At the HSE06 on r²SCAN geometries level, an O vacancy (charge +1; the missing O was bonded to 2 In and 1 Ga; nearest metals In at 1.8 Å, Ga at 2.0 Å, Zn at 3.0 Å, In at 3.1 Å and Ga at 3.4 Å) in InGaZnO₄ in a low-density amorphous state at 4.75 g/cm³ (remark: not checked against measurements; a learned potential made the glass; this form is never the stable one in HSE06) shows an overall ESR hyperfine broadening from In, Ga and H nuclei (standard deviation σ) of 203.4 mT, a square root of the second central moment of the full EPR spectrum due to In, Ga and H hyperfine interactions without the nucleus contributing most of 29.3 mT and a normalized participation ratio of the spin density (~170-atom cell) of 0.044.